Crystal & Space group & Functional & Remark & Energy of mixing from Ir4Ni and Pt4Ni in the R-3m structure [meV/atom] \\
\hline
Ir5Pt3Ni2 & Cm & SOGGA & doubtful: it includes the strain energy of another functional's geometry & 46.19 \\